Calculations on Fe_Al in rhombohedral perovskite LaAlO3 (total magnetic moment 4 μB for q = +1 and 5 μB for q = 0) with r²SCAN (remark: such values missed their lab check) yield a relaxation energy (charge +1, from the geometry of charge 0) of 0.92 eV, a Huang Rhys factor (charge +1, from the geometry of charge 0) of 19, an effective phonon energy (charge +1, along the +1/0 configuration coordinate) of 39 meV, a relaxation energy (charge 0, from the geometry of charge +1) of 1.17 eV, a Huang Rhys factor (charge 0, from the geometry of charge +1) of 24 and an effective phonon energy (charge 0, along the +1/0 configuration coordinate) of 42 meV.
With DD-r2SCAN, we obtain for Ni_Al in alpha-Al2O3 (total magnetic moment 0 μB for q = +1 and 1 μB for q = 0) (remark: a lower electronic state was found; such values missed their lab check) a relaxation energy (charge +1, from the geometry of charge 0) of 1.27 eV, a Huang Rhys factor (charge +1, from the geometry of charge 0) of 16, an effective phonon energy (charge +1, along the +1/0 configuration coordinate) of 69 meV, a relaxation energy (charge 0, from the geometry of charge +1) of 1.35 eV, a Huang Rhys factor (charge 0, from the geometry of charge +1) of 18 and an effective phonon energy (charge 0, along the +1/0 configuration coordinate) of 68 meV.
With HSE06, we obtain for the (Pt_Si–C_i) defect complex in Si-I (M_tot = 1 μ_B at q = +1, M_tot = 0 μ_B at q = 0, metastable state at q = 0) (remark: the same atoms are lower as another defect; a lower electronic state was found; such values missed their lab check) a relaxation energy (charge +1, from the geometry of charge 0) of 0.09 eV, a Huang Rhys factor (charge +1, from the geometry of charge 0) of 3.6, an effective phonon energy (charge +1, along the +1/0 configuration coordinate) of 25 meV, a relaxation energy (charge 0, from the geometry of charge +1) of 0.09 eV, a Huang Rhys factor (charge 0, from the geometry of charge +1) of 3.4 and an effective phonon energy (charge 0, along the +1/0 configuration coordinate) of 26 meV.
Calculations on v_Be in alpha-BeO (total magnetic moment 2 μB for q = 0 and 1 μB for q = -1) with HISS (remark: such values missed their lab check) yield a relaxation energy (charge 0, from the geometry of charge -1) of 1.33 eV, a Huang Rhys factor (charge 0, from the geometry of charge -1) of 13, an effective phonon energy (charge 0, along the 0/-1 configuration coordinate) of 91 meV, a relaxation energy (charge -1, from the geometry of charge 0) of 1.44 eV, a Huang Rhys factor (charge -1, from the geometry of charge 0) of 13 and an effective phonon energy (charge -1, along the 0/-1 configuration coordinate) of 103 meV.
Calculations on Ba_W in 2H-WS2 with DD-RSH-CAM (remark: not converged with the cell's size; unreliable, as a larger cell changes the relaxation energy greatly) yield a relaxation energy (hole capture at charge -2) of 0.08 eV.
Calculations on the (Ga_Si–v_Si) defect complex in 4H-SiC (hh configuration (hexagonal Si site + hexagonal Si site), total magnetic moment 1 μB for q = 0 and 2 μB for q = -1, metastable configuration for q = -1) with r²SCAN (remark: the same atoms are lower as another defect; may be a broken-symmetry spin state; the spin is unsure; the pair isn't bound at some charges; such values missed their lab check) yield a relaxation energy (charge 0, from the geometry of charge -1) of 0.20 eV, a Huang Rhys factor (charge 0, from the geometry of charge -1) of 3.2, an effective phonon energy (charge 0, along the 0/-1 configuration coordinate) of 46 meV, a relaxation energy (charge -1, from the geometry of charge 0) of 0.23 eV, a Huang Rhys factor (charge -1, from the geometry of charge 0) of 3.6 and an effective phonon energy (charge -1, along the 0/-1 configuration coordinate) of 49 meV.
Calculations on Co_Ge in rutile GeO2 (total magnetic moment 1 μB for q = 0 and 0 μB for q = -1) with r²SCAN (remark: a lower electronic state was found; such values missed their lab check) yield a relaxation energy (charge 0, from the geometry of charge -1) of 0.63 eV, a Huang Rhys factor (charge 0, from the geometry of charge -1) of 8.4, an effective phonon energy (charge 0, along the 0/-1 configuration coordinate) of 63 meV, a relaxation energy (charge -1, from the geometry of charge 0) of 0.65 eV, a Huang Rhys factor (charge -1, from the geometry of charge 0) of 8.5 and an effective phonon energy (charge -1, along the 0/-1 configuration coordinate) of 66 meV.
Calculations on the (C_Si–v_Ge) defect complex in zinc-blende Si0.5Ge0.5 (space group F-43m, no. 216) (ordered compound, not a random alloy, M_tot(q = 0) = 0 μB, M_tot(q = -1) = 1 μB) with DD-r2SCAN (remark: the same atoms are lower as another defect; the spin is unsure; may be a broken-symmetry spin state; such values missed their lab check) yield a relaxation energy (charge 0, from the geometry of charge -1) of 0.23 eV, a Huang Rhys factor (charge 0, from the geometry of charge -1) of 18, an effective phonon energy (charge 0, along the 0/-1 configuration coordinate) of 13 meV, a relaxation energy (charge -1, from the geometry of charge 0) of 0.28 eV, a Huang Rhys factor (charge -1, from the geometry of charge 0) of 18 and an effective phonon energy (charge -1, along the 0/-1 configuration coordinate) of 15 meV.
Calculations on the (Ti_Hf–N_i) defect complex in monoclinic HfO2 (space group P21/c, no. 14) (M_tot = 0 μ_B at q = -1, M_tot = 1 μ_B at q = -2, metastable state at q = -2) with HSE06 (remark: one charge is never the lowest (negative U); such values missed their lab check) yield a relaxation energy (charge -1, from the geometry of charge -2) of 1.10 eV and a relaxation energy (charge -2, from the geometry of charge -1) of 1.02 eV.
With HISS, we obtain for Na_Ga in zinc-blende GaAs (space group F-43m, no. 216) (total magnetic moment 1 μB for q = -1 and 0 μB for q = -2) (remark: from an extrapolated curve; such values missed their lab check) a relaxation energy (charge -1, from the geometry of charge -2) of 0.29 eV and a Huang Rhys factor (charge -1, from the geometry of charge -2) of 24.
With HISS, we obtain for Mn_Ti in anatase (TiO2) (total magnetic moment 3 μB for q = 0 and 4 μB for q = -1) (remark: such values missed their lab check) a relaxation energy (charge 0, from the geometry of charge -1) of 1.24 eV, a Huang Rhys factor (charge 0, from the geometry of charge -1) of 20, an effective phonon energy (charge 0, along the 0/-1 configuration coordinate) of 56 meV, a relaxation energy (charge -1, from the geometry of charge 0) of 1.29 eV, a Huang Rhys factor (charge -1, from the geometry of charge 0) of 22 and an effective phonon energy (charge -1, along the 0/-1 configuration coordinate) of 54 meV.
With HISS, we obtain for Li on Ga's site next to Mg on Ga's site in wurtzite GaN (space group P63mc) (net spin 2 μB at charge +1 and 1 μB at charge 0) (remark: the same atoms are lower as another defect; such values missed their lab check) a relaxation energy (charge +1, from the geometry of charge 0) of 1.06 eV, a Huang Rhys factor (charge +1, from the geometry of charge 0) of 26, an effective phonon energy (charge +1, along the +1/0 configuration coordinate) of 38 meV, a relaxation energy (charge 0, from the geometry of charge +1) of 1.18 eV, a Huang Rhys factor (charge 0, from the geometry of charge +1) of 26 and an effective phonon energy (charge 0, along the +1/0 configuration coordinate) of 43 meV.
Calculations on P_S in sphalerite (ZnS) (total magnetic moment 1 μB for q = 0 and 0 μB for q = -1) with DD-r2SCAN (remark: such values missed their lab check) yield a relaxation energy (charge 0, from the geometry of charge -1) of 0.42 eV, a Huang Rhys factor (charge 0, from the geometry of charge -1) of 19, an effective phonon energy (charge 0, along the 0/-1 configuration coordinate) of 20 meV, a relaxation energy (charge -1, from the geometry of charge 0) of 0.60 eV, a Huang Rhys factor (charge -1, from the geometry of charge 0) of 20 and an effective phonon energy (charge -1, along the 0/-1 configuration coordinate) of 28 meV.
Calculations on Cl_O in Cu2O (space group Pn-3m, no. 224) (M_tot = 1 μ_B at q = 0, M_tot = 0 μ_B at q = -1, metastable state at q = -1) with HISS (remark: it has rearranged away from the named sites; one charge is never the lowest (negative U); such values missed their lab check) yield a relaxation energy (charge 0, from the geometry of charge -1) of 0.35 eV, a Huang Rhys factor (charge 0, from the geometry of charge -1) of 25, an effective phonon energy (charge 0, along the 0/-1 configuration coordinate) of 13 meV, a relaxation energy (charge -1, from the geometry of charge 0) of 0.35 eV, a Huang Rhys factor (charge -1, from the geometry of charge 0) of 27 and an effective phonon energy (charge -1, along the 0/-1 configuration coordinate) of 12 meV.
Calculations on C_O in B1 MgO (total magnetic moment 0 μB for q = +4 and 1 μB for q = +3) with DD-r2SCAN (remark: it has rearranged away from the named sites; one charge is never the lowest (negative U); an unsure charge correction; such values missed their lab check) yield a relaxation energy (charge +4, from the geometry of charge +3) of 2.37 eV, a Huang Rhys factor (charge +4, from the geometry of charge +3) of 31, an effective phonon energy (charge +4, along the +4/+3 configuration coordinate) of 75 meV, a relaxation energy (charge +3, from the geometry of charge +4) of 3.04 eV, a Huang Rhys factor (charge +3, from the geometry of charge +4) of 56 and an effective phonon energy (charge +3, along the +4/+3 configuration coordinate) of 51 meV.
Calculations on the (Mg_In–v_O) defect complex in bixbyite In2O3 (In site type: 6 × O at mean 2.19 Å, spin polarization 1 μB at q = +2 and 0 μB at q = +1, metastable minimum used for q = +1) with r²SCAN (remark: one charge would lose its carrier to a band; depends on the cell's size; from an extrapolated curve; such values missed their lab check) yield a relaxation energy (charge +2, from the geometry of charge +1) of 0.31 eV and a Huang Rhys factor (charge +2, from the geometry of charge +1) of 7.9.
Calculations on Sb_Ga in cubic GaSb (total magnetic moment 0 μB for q = +2 and 1 μB for q = +1) with HISS (remark: such values missed their lab check) yield a relaxation energy (charge +2, from the geometry of charge +1) of 0.10 eV, a Huang Rhys factor (charge +2, from the geometry of charge +1) of 6.7, an effective phonon energy (charge +2, along the +2/+1 configuration coordinate) of 14 meV, a relaxation energy (charge +1, from the geometry of charge +2) of 0.10 eV, a Huang Rhys factor (charge +1, from the geometry of charge +2) of 6.7 and an effective phonon energy (charge +1, along the +2/+1 configuration coordinate) of 14 meV.
With HISS, we obtain for Bi_Sn in tetragonal rutile SnO2 (total magnetic moment 1 μB for q = 0 and 0 μB for q = -1) (remark: such values missed their lab check) a relaxation energy (charge 0, from the geometry of charge -1) of 0.93 eV, a Huang Rhys factor (charge 0, from the geometry of charge -1) of 15, an effective phonon energy (charge 0, along the 0/-1 configuration coordinate) of 55 meV, a relaxation energy (charge -1, from the geometry of charge 0) of 0.94 eV, a Huang Rhys factor (charge -1, from the geometry of charge 0) of 16 and an effective phonon energy (charge -1, along the 0/-1 configuration coordinate) of 54 meV.
With HSE06, we obtain for Tc_Si in beta-Si3N4 (total magnetic moment 1 μB for q = +2 and 2 μB for q = +1) (remark: such values missed their lab check) a relaxation energy (charge +2, from the geometry of charge +1) of 0.69 eV, a Huang Rhys factor (charge +2, from the geometry of charge +1) of 13, an effective phonon energy (charge +2, along the +2/+1 configuration coordinate) of 43 meV, a relaxation energy (charge +1, from the geometry of charge +2) of 0.72 eV, a Huang Rhys factor (charge +1, from the geometry of charge +2) of 13 and an effective phonon energy (charge +1, along the +2/+1 configuration coordinate) of 44 meV.
Calculations on Na_C in cubic diamond (C) (M_tot = 2 μ_B at q = +1, M_tot = 3 μ_B at q = 0, metastable state at q = +1) with HISS (remark: may be a broken-symmetry spin state; such values missed their lab check) yield a relaxation energy (charge +1, from the geometry of charge 0) of 0.07 eV, a Huang Rhys factor (charge +1, from the geometry of charge 0) of 0.75, an effective phonon energy (charge +1, along the +1/0 configuration coordinate) of 87 meV, a relaxation energy (charge 0, from the geometry of charge +1) of 0.06 eV, a Huang Rhys factor (charge 0, from the geometry of charge +1) of 0.72 and an effective phonon energy (charge 0, along the +1/0 configuration coordinate) of 85 meV.
Calculations on Ga on Zn's site next to a vacancy of Zn in wurtzite ZnO (space group P63mc) (net spin 1 μB at charge 0 and 0 μB at charge -1) with HSE06 (remark: such values missed their lab check) yield a relaxation energy (charge 0, from the geometry of charge -1) of 0.55 eV, a Huang Rhys factor (charge 0, from the geometry of charge -1) of 17, an effective phonon energy (charge 0, along the 0/-1 configuration coordinate) of 25 meV, a relaxation energy (charge -1, from the geometry of charge 0) of 0.87 eV, a Huang Rhys factor (charge -1, from the geometry of charge 0) of 24 and an effective phonon energy (charge -1, along the 0/-1 configuration coordinate) of 32 meV.
Calculations on Zr_Sc in cubic Sc2O3 (Sc site, CN = 6 (O), d_avg = 2.12 Å, M = 0 μB (q = +1), 1 μB (q = 0)) with r²SCAN (remark: one charge is never the lowest (negative U); from an extrapolated curve; such values missed their lab check) yield a relaxation energy (charge 0, from the geometry of charge +1) of 1.11 eV and a Huang Rhys factor (charge 0, from the geometry of charge +1) of 26.
Calculations on the (Mg_Si–v_O) defect complex in α-quartz SiO2 (space group P3221, no. 154) (M_tot = 0 μ_B at q = +2, M_tot = 1 μ_B at q = +1, metastable state at q = +1) with HISS (remark: it has rearranged away from the named sites; a lower electronic state was found; an unsure charge correction; such values missed their lab check) yield a relaxation energy (charge +2, from the geometry of charge +1) of 4.46 eV and a relaxation energy (charge +1, from the geometry of charge +2) of 5.20 eV.
With HISS, we obtain for Hf on Al's site next to a vacancy of N in wurtzite AlN (space group P63mc) (net spin 0 μB at charge +2 and 1 μB at charge +1) (remark: the pair isn't bound at some charges; such values missed their lab check) a relaxation energy (charge +2, from the geometry of charge +1) of 0.78 eV, a Huang Rhys factor (charge +2, from the geometry of charge +1) of 15, an effective phonon energy (charge +2, along the +2/+1 configuration coordinate) of 44 meV, a relaxation energy (charge +1, from the geometry of charge +2) of 0.79 eV, a Huang Rhys factor (charge +1, from the geometry of charge +2) of 15 and an effective phonon energy (charge +1, along the +2/+1 configuration coordinate) of 46 meV.
With HSE06, we obtain for Ti_Ga in CuAu-type In0.5Ga0.5As (total magnetic moment 0 μB for q = +1 and 1 μB for q = 0) (remark: such values missed their lab check) a relaxation energy (charge +1, from the geometry of charge 0) of 0.16 eV, a Huang Rhys factor (charge +1, from the geometry of charge 0) of 7.2, an effective phonon energy (charge +1, along the +1/0 configuration coordinate) of 21 meV, a relaxation energy (charge 0, from the geometry of charge +1) of 0.16 eV, a Huang Rhys factor (charge 0, from the geometry of charge +1) of 7.3 and an effective phonon energy (charge 0, along the +1/0 configuration coordinate) of 21 meV.
Calculations on N_B in h-BN (space group P63/mmc, no. 194) (total magnetic moment 0 μB for q = 0 and 1 μB for q = -1) with HSE06 (remark: a lower electronic state was found; the same atoms are lower as another defect; such values missed their lab check) yield a relaxation energy (charge 0, from the geometry of charge -1) of 2.35 eV.
Calculations on the (Zr_Ga–v_O) defect complex in β-Ga2O3 (6 O around the Ga site (mean 2.00 Å) and 3 Ga around the O site (mean 1.87 Å), M = 0 μ_B for charge +1, 1 μ_B for charge 0) with r²SCAN (remark: the pair isn't bound at some charges; one charge would lose its carrier to a band; from an extrapolated curve; such values missed their lab check) yield a relaxation energy (charge 0, from the geometry of charge +1) of 1.30 eV and a Huang Rhys factor (charge 0, from the geometry of charge +1) of 44.
With HISS, we obtain for Se on O's site in monoclinic ZrO2 (space group P21/c) (on the O site with 3 Zr neighbours at a mean 2.09 Å, net spin 0 μB at charge +2 and 1 μB at charge +1, in a metastable form at charge +2) (remark: it has rearranged away from the named sites; one charge is never the lowest (negative U); such values missed their lab check) a relaxation energy (charge +2, from the geometry of charge +1) of 2.22 eV, a Huang Rhys factor (charge +2, from the geometry of charge +1) of 53, an effective phonon energy (charge +2, along the +2/+1 configuration coordinate) of 39 meV, a relaxation energy (charge +1, from the geometry of charge +2) of 2.07 eV, a Huang Rhys factor (charge +1, from the geometry of charge +2) of 78 and an effective phonon energy (charge +1, along the +2/+1 configuration coordinate) of 24 meV.
With HSE06, we obtain for Au_Hf in ordered Hf0.5Zr0.5O2 (space group Pc, no. 7) (total magnetic moment 0 μB for q = +1 and 1 μB for q = 0) (remark: such values missed their lab check) a relaxation energy (charge +1, from the geometry of charge 0) of 1.38 eV, a Huang Rhys factor (charge +1, from the geometry of charge 0) of 36, an effective phonon energy (charge +1, along the +1/0 configuration coordinate) of 33 meV, a relaxation energy (charge 0, from the geometry of charge +1) of 1.68 eV, a Huang Rhys factor (charge 0, from the geometry of charge +1) of 60 and an effective phonon energy (charge 0, along the +1/0 configuration coordinate) of 25 meV.
With HSE06, we obtain for a vanadium atom occupying an Y lattice site in cubic Y2O3 (Y site, CN = 6 (O), d_avg = 2.28 Å, M = 1 μB (q = +1), 2 μB (q = 0)) (remark: such values missed their lab check) a relaxation energy (charge +1, from the geometry of charge 0) of 1.18 eV, a Huang Rhys factor (charge +1, from the geometry of charge 0) of 19, an effective phonon energy (charge +1, along the +1/0 configuration coordinate) of 58 meV, a relaxation energy (charge 0, from the geometry of charge +1) of 1.23 eV, a Huang Rhys factor (charge 0, from the geometry of charge +1) of 22 and an effective phonon energy (charge 0, along the +1/0 configuration coordinate) of 52 meV.
With HSE06, we obtain for F_O in Si2N2O (space group Cmc21, no. 36) (M_tot = 1 μ_B at q = 0, M_tot = 0 μ_B at q = -1, metastable state at q = -1) (remark: one charge is never the lowest (negative U); such values missed their lab check) a relaxation energy (charge 0, from the geometry of charge -1) of 1.43 eV, a Huang Rhys factor (charge 0, from the geometry of charge -1) of 33, an effective phonon energy (charge 0, along the 0/-1 configuration coordinate) of 38 meV, a relaxation energy (charge -1, from the geometry of charge 0) of 1.45 eV, a Huang Rhys factor (charge -1, from the geometry of charge 0) of 32 and an effective phonon energy (charge -1, along the 0/-1 configuration coordinate) of 39 meV.
With DD-RSH-CAM, we obtain for Pd_i in α-GeSe (remark: a lower state may be missing; a charge may not be stable; unreliable, as a larger cell changes the relaxation energy greatly; this method missed its lab check on levels) a relaxation energy (electron capture at charge +1) of 0.23 eV and a mean phonon energy (electron capture at charge +1) of 18 meV.